Computed values

At the DFT (r2SCAN) level, Y5Co2Pt (space group Fmmm) shows a DOS within ~0.4 eV of E_F of 0.861 states/eV per atom.
According to DFT (PBEsol), a neutral Se vacancy defect (Vac_Se) (site 2 of 4) in a sheet of Hf2TiSe4Te2 (27 atoms per supercell) has a DOS within ~0.4 eV of E_F of 0.478 states/eV per atom.
According to rVV10, ordered Hf0.5Zr0.5S1.75Te0.25 (space group Pm) has a DOS within ~0.4 eV of E_F of 0.171 states/eV per atom.
According to vdW-DF2, 6H-barium ruthenate has a DOS within ~0.4 eV of E_F of 0.676 states/eV per atom.
According to r2SCAN+SOC, Hg substituting for Zn (next to 12 Zn) in TaZn7 (space group Fm-3m) (1 in 28) has a DOS within ~0.4 eV of E_F of 0.301 states/eV per atom.
At the DFT (PBEsol) level, a neutral Cu vacancy defect (Vac_Cu) in TaIr2Cu (space group P4/mmm) (32 atoms per supercell) shows a DOS within ~0.4 eV of E_F of 0.304 states/eV per atom.
At the rev-vdW-DF2 level, a neutral Zr-on-Mg antisite (Zr_Mg) (14-fold site) in Mg3ZrCu4 (space group R-3m) (32 atoms per supercell) shows a DOS within ~0.4 eV of E_F of 0.477 states/eV per atom.
At the WC level, Rh substituting for Nb in NbIr (space group P4/mmm) (25% Rh) shows a DOS within ~0.4 eV of E_F of 0.583 states/eV per atom.
At the DFT (PBEsol) level, a Sn-on-As substitution (Sn_As) in ordered YAs0.25Sb0.75 (space group Cmmm) (1 out of 4) shows a DOS within ~0.4 eV of E_F of 0.228 states/eV per atom.
According to r2SCAN+SOC, Al substituting for Ti in AlB2-type TiB2 (space group P6/mmm) (1 in 8) has a DOS within ~0.4 eV of E_F of 0.128 states/eV per atom.
According to MN15-L, Nb2Cr3Al (space group R-3m) has a DOS within ~0.4 eV of E_F of 0.588 states/eV per atom.
According to DFT (PBEsol), a neutral O vacancy (next to 1 In and 1 Ti) in Ba3Ti2InO9 (space group P-3m1) (30-atom cell) has a DOS within ~0.4 eV of E_F of 0.000 states/eV per atom, a net μ_spin per cell of 0.000 μ_B and a highest spin magnetic moment among all atomic sites of 0.000 μ_B.